Calculated properties

Ga2S3 (I4_1md) by HISS → computed widest band gap in the vicinity of the Fermi level 4.242 eV, computed highest occupied to lowest unoccupied eigenvalue gap 4.242 eV; vs experimental value: Ga2S3 (Cc): band gap = 2.8 eV